{"formula": "reaction AlH3(N(CH3)3)* → AlH2(N(CH3)3)* + H* on Al/Ni-terminated NiAl(110) precovered with 2.4 dmap per nm²", "case": "1.64 nm² cell, dmap: 1-dimethylamino-2-propoxide", "xc": "harmonic transition-state theory on r²SCAN+rVV10//rev-vdW-DF2", "remark": "the same calculation in rev-vdW-DF2 missed its lab check on clean surfaces' barriers; the layer has a lower arrangement that the search missed; any barrier to entering the layer is left out; may be too fast, as any rise to the separated fragments isn't counted", "log10 of the reactive sticking coefficient at 300 °C, neglecting site blocking by the layer": 0.0}